First-principles data

Within RPBE//r2SCAN+rVV10, the reaction Al(OiPr)2* + F* → Al vacancy + AlF(OiPr)2(g) at a top Al atom (originally bonded to 5 F) on α-AlF3(01-12) at its fivefold site (1.92 nm² cell) (remark: not checked against measurements; a state may be metastable) is found to have a desorption energy of the etch product of 2.10 eV. The reaction Hf(dmpe)* + 4 Cl* → Hf vacancy + HfCl4(dmpe)(g) (dmpe = 1,2-bis(dimethylphosphino)ethane) at a top Hf atom (originally bonded to 4 O and 3 Cl) on chlorinated m-HfO$_2$($\bar{1}$11) with 9.2 Cl/nm² (A = 1.31 nm² per surface cell) was studied in ωB97M-V//r2SCAN+rVV10 (remark: not checked against measurements; includes the strain of a crowded layer; may include a rearrangement of the surface), where its desorption energy of the etch product equals 1.90 eV. The reaction Hf(NMe2)2* + 2 F* → Hf vacancy + HfF2(NMe2)2(g) at a top Hf atom (originally bonded to 6 F) on amorphous-state HfOF$_2$ (A = 1.39 nm² per surface cell) was studied in RPBE//r2SCAN+rVV10 (remark: not checked against measurements; one site of one small amorphous model), where its desorption energy of the etch product equals -0.29 eV. Within r2SCAN+rVV10, the reaction Sn(SCH3)4* → Sn vacancy + Sn(SCH3)4(g) at a top Sn atom (originally bonded to 5 O and 1 F) on SnO$_2$(110) (rutile, fluorinated, F coverage 9.3 nm⁻²) (A = 1.29 nm² per surface cell) (remark: not checked against measurements; a state may be metastable; sensitive to the slab's thickness) is found to have a desorption energy of the etch product of 2.58 eV. Within r2SCAN+rVV10, the reaction Hf(N2H4)2* + 4 F* → Hf vacancy + HfF4(N2H4)2(g) at a top Hf atom (originally bonded to 6 F; already out on the surface, 6.3 Å from its lattice site) on fluorinated ($\bar{1}$11)-oriented slab of monoclinic HfO$_2$ with 18.3 × 10¹⁴ fluorine atoms per cm² (reconstructed surface, 1.31 nm² cell) (remark: not checked against measurements; the surface has many rebuilt forms, and lower ones may exist; the surface is metastable, as it has a lower form) is found to have a desorption energy of the etch product of 3.75 eV. The reaction In(N2H4)* + 3 F* → In vacancy + InF3(N2H4)(g) at a top In atom (originally bonded to 3 O and 3 F) on In$_2$O$_3$(111) (bixbyite, Ia-3, fluorinated surface, 3.4 F/nm²) (A = 1.78 nm² per surface cell) was studied in ωB97M-V//r2SCAN+rVV10 (remark: not checked against measurements; a state may be metastable), where its desorption energy of the etch product equals 6.05 eV. The reaction Hf(OH)4* → Hf vacancy + Hf(OH)4(g) at a top Hf atom (originally bonded to 6 F) on HfF$_4$ (100) surface (A = 1.52 nm² per surface cell) was studied in HSE06-D3(BJ)//r2SCAN+rVV10 (remark: not checked against measurements), where its desorption energy of the etch product equals 4.26 eV. Within HSE06-D3(BJ)//r2SCAN+rVV10, the reaction Al(CH3COO)3* → Al vacancy + Al(CH3COO)3(g) at a top Al atom (originally bonded to 3 O and 3 F) on fluorinated α-Al$_2$O$_3$ (0001) surface with an F coverage of 15.3 nm⁻² (A = 1.37 nm² per surface cell) (remark: not checked against measurements) is found to have a desorption energy of the etch product of 2.93 eV. The reaction GaBr3* → Ga vacancy + GaBr3(g) at a top Ga atom (originally bonded to 6 F) on sixfold-coordinated site on GaF$_3$(01$\bar{1}$2) (A = 2.01 nm² per surface cell) was studied in r2SCAN+rVV10 (remark: not checked against measurements; a state may be metastable), where its desorption energy of the etch product equals 2.72 eV. The reaction Mg(NH2)2* → Mg vacancy + Mg(NH2)2(g) at a top Mg atom (originally bonded to 5 F) on MgF$_2$ (110) surface (A = 1.58 nm² per surface cell) was studied in rev-vdW-DF2//r2SCAN+rVV10 (remark: not checked against measurements; a state may be metastable), where its desorption energy of the etch product equals 4.48 eV. Within rev-vdW-DF2//r2SCAN+rVV10, the reaction CoCl2* → Co vacancy + CoCl2(g) at a top Co atom (originally bonded to 5 F) on CoF$_2$ (110) surface (A = 1.25 nm² per surface cell) (remark: not checked against measurements; a structure isn't fully relaxed; its electronic state is in doubt) is found to have a desorption energy of the etch product of 3.13 eV. Within HSE06-D3(BJ)//r2SCAN+rVV10, the reaction Sn(C2H5)3* + F* → Sn vacancy + SnF(C2H5)3(g) at a top Sn atom (originally bonded to 6 F) on SnF$_4$ (001) surface (A = 1.65 nm² per surface cell) (remark: not checked against measurements; a state may be metastable) is found to have a desorption energy of the etch product of 2.51 eV. Within r2SCAN+rVV10, the reaction Zn(tfac)2* → Zn vacancy + Zn(tfac)2(g) (tfac = trifluoroacetylacetonate) at a top Zn atom (originally bonded to 5 F) on ZnF$_2$ (110) surface (A = 1.65 nm² per surface cell) (remark: not checked against measurements; a state may be metastable) is found to have a desorption energy of the etch product of 3.09 eV. Within HSE06-D3(BJ)//r2SCAN+rVV10, the reaction SrBr* + F* → Sr vacancy + SrFBr(g) at a top Sr atom (originally bonded to 7 F) on SrF2(111) (1.29 nm² cell) (remark: not checked against measurements) is found to have a desorption energy of the etch product of 6.62 eV. Within r2SCAN+rVV10, the reaction NiCl2(N2H4)* → NiCl2(N2H4)(g) at the added Ni atom (originally bonded to 3 Ni) on Ni(111) carrying one adatom (A = 1.30 nm² per surface cell) (remark: not checked against measurements; a state may be metastable) is found to have a desorption energy of the etch product of 3.21 eV. Within RPBE//r2SCAN+rVV10, the reaction Cu(CO)2* + Cl* → Cu vacancy + CuCl(CO)2(g) at a top Cu atom (originally bonded to 3 Cl) on CuCl (110) surface (A = 1.60 nm² per surface cell) (remark: not checked against measurements; a state may be metastable; the whole slab distorted, so it may not be the real surface) is found to have a desorption energy of the etch product of 0.17 eV.